Zr5Ge3/Si(111) interface; r²SCAN with HSE06 band edges; n-type barrier height 0.554 eV; p-type barrier height 0.565 eV